Simulation summary

## chalcopyrite MgSiAs2 (I-42d), Fe substituting for Mg, 1 in 10
DFT (PBEsol) results
total magnetic moment per cell: 4 μB
largest single-site spin moment (m_max): 3.030 μB

## Ge5 Mo1 N8 (Pm), middle dopant pair
DFT-LDA results
remark: doubtful: the moment doesn't fit the electron count, so bands are partly filled on this k-mesh
total magnetic moment per cell: 1.393 μB
largest single-site spin moment (m_max): 1.233 μB

## Ba3 O5 Si1 (I4/mcm), Na-on-Si substitution, 1 out of 4
r2SCAN+rVV10 results
total magnetic moment per cell: 3 μB
largest single-site spin moment (m_max): 0.519 μB

## Cr1 O4 Sc1 Zn1 (Imma), F-on-O substitution (next to 2 Cr, 1 Sc and 1 Zn), 1 out of 16
LDA+U results
remark: doubtful
total magnetic moment per cell: 0.015 μB
largest single-site spin moment (m_max): 3.129 μB

## BaRhBiO6 (P312), neutral O vacancy, 27-atom cell
DFT-LDA results
total magnetic moment per cell: 3.999 μB
largest single-site spin moment (m_max): 0.764 μB

## In1 Mg2 N4 P1 (Pmn21), Hg-on-In substitution, 1 out of 8
r2SCAN+D3(BJ)-ATM results
total magnetic moment per cell: 1 μB
largest single-site spin moment (m_max): 0.346 μB

## Al6 B1 P7 (R3m), Se-on-P substitution (site 4 of 7), 1 out of 21
DFT (r2SCAN) results
remark: doubtful
total magnetic moment per cell: 0.441 μB
largest single-site spin moment (m_max): 0.011 μB

## BeHg2Te3 (P3m1), neutral Hg vacancy (site 1 of 4), 36-atom cell
DFT (PBEsol) results
remark: doubtful
total magnetic moment per cell: 0.187 μB
largest single-site spin moment (m_max): 0.014 μB

## Cl2 I4 Rb2 Th1 (C2/m), neutral Cl vacancy, periodic cell with 36 atoms
r2SCAN+rVV10 results
total magnetic moment per cell: 1 μB
largest single-site spin moment (m_max): 0.403 μB

## Ag2 Ge1 Hg1 S3 Te1 (Cm), Bi-on-Te substitution, 1 out of 4
DFT (r2SCAN) results
total magnetic moment per cell: 1 μB
largest single-site spin moment (m_max): 0.278 μB

## Mn1 Pt2 Se6, neutral Se vacancy (next to 1 Mn and 2 Pt) in a sheet, periodic cell with 27 atoms
sX-LDA results
remark: doubtful
total magnetic moment per cell: 9 μB

## Na1 P2 S6 Sc1 (Fdd2), Ge-on-P substitution, Ge doping level: 12.5%
MS0 results
total magnetic moment per cell: 1 μB
largest single-site spin moment (m_max): 0.099 μB

## Ba1 F4 H2 O2 Te1 (Pmn21), Bi-on-Te substitution, 1 out of 4
r2SCAN+D3(BJ) results
total magnetic moment per cell: 1 μB
largest single-site spin moment (m_max): 0.157 μB

## Ca1 Cs2 F6 Mn1 (Fm-3m), O-on-F substitution, 1 out of 18
DFT (PBEsol) results
total magnetic moment per cell: 14 μB
largest single-site spin moment (m_max): 4.353 μB

## O7 Si2 Ti1 Y1 (C2), H-on-O substitution (site 2 of 4), H doping level: 4.76%
HLE16 results
remark: doubtful
total magnetic moment per cell: 0.421 μB
largest single-site spin moment (m_max): 1.588 μB

## MgCd4S5 (Cm), P substituting for S (site 2 of 5), 1 in 15
DFT (PBEsol) results
remark: doubtful
total magnetic moment per cell: 1 μB